Computed values

Q: What does the Wannier-Mott model (on r2SCAN's masses and permittivity) give for HgBr2 (P42/nmc)?
A: The exciton Bohr radius (Wannier-Mott model) is 13.4 Å and the Wannier–Mott exciton Rydberg energy Ry* is 0.119 eV.